| compound | space group | method | remark | surface energy σ [J/m²] |
|---|---|---|---|---|
| wurtzite-derived orthorhombic zinc tin nitride(121) | Pna2₁ | r²SCAN | may be polar | 1.71 |